Simulation summary

| compound | symmetry | system | functional | ¹⁴N nuclear quadrupole coupling constant [MHz] | Voronoi spin population of the atom [electrons] |
|---|---|---|---|---|---|
| beta-Si3N4 | - | Fe interstitial (Fe_i), charge +1, spin 3/2, about S6 symmetry, nucleus: N with 3 Si at 1.75 to 1.76 Å, 2.44 Å from the atom with the most spin, mean of 6 alike | r2SCAN on HSE06 geometries | -1.50 | 0.019 |
| wurtzite AlN | P6_3mc | N vacancy defect (Vac_N), charge +2, spin 1/2, about C3v symmetry, nucleus: N with 4 Al at 1.82 to 1.93 Å, 3.17 Å from the atom with the most spin, mean of 3 alike | r2SCAN on HSE06 geometries | 0.36 | 0.018 |